(101)-oriented CuO surface in P42/mmc, tetragonal, 5.0 Å thin film / DFT-PBE (remark: doubtful: it includes the strain energy of another functional's geometry) / surface energy 0.80 J/m^2
Sn3CuO4 in P4mm, tetragonal, Ga-for-Cu substitution, substituted fraction x = 1/4 / DFT-r2SCAN / density of states N(E) averaged over approximately E_F ± 0.4 eV 0.107 states/eV per atom
orthorhombic PdS2, nanosheet, 1-layer / rev-vdW-DF2 / cleaving energy 0.42 J/m^2
(110)-oriented chalcopyrite ZnSiP2 surface in I-42d, tetragonal, 7.6 Å thin film / DFT-r2SCAN / mean nearest-neighbor separation 2.236 Å / vertical distance between the film's topmost and bottommost nuclei 6.429 Å / minimum nearest-neighbour distance 2.135 Å